Calculated properties

Calculations on K2BaCaSb2 (space group Pmc21) with r2SCAN+rVV10 yield a ⟨V_Bader⟩(K) of 25.4 Å³, a ⟨V_Bader⟩(Ba) of 31.9 Å³, a ⟨V_Bader⟩(Ca) of 17.2 Å³ and a ⟨V_Bader⟩(Sb) of 65.3 Å³.

Calculations on NaTlCeS3 (space group P21/m) with r2SCAN+rVV10 yield a distance to the convex hull of 43 meV per atom, a cohesive energy of the solid of 4.33 eV/atom, a density ρ of 5.09 g/cm³ and a SOC-corrected formation energy of -1.470 eV/atom.

With r²SCAN, we obtain for intermetallic NiPdAl₂ (space group P4/mmm, #123) an optical absorption per unit volume of a small spherical particle in water between 400 and 700 nm of 24 μm²/μm³ and an optical absorption per unit volume of a small spherical particle in water between 700 and 1350 nm of 6.3 μm²/μm³.

Calculations on Er4RhIn (space group F-43m) with r²SCAN yield an unscreened free-electron (Drude) plasma energy of 1.15 eV, a lowest bulk plasmon energy of 12.93 eV, a fraction of incident sunlight absorbed by an opaque specimen of 43 %, a visible transmittance T_vis at a film thickness of 10 nm of 26 % and an average interband contribution to Im(ε) in the 800–2500 nm range of 43.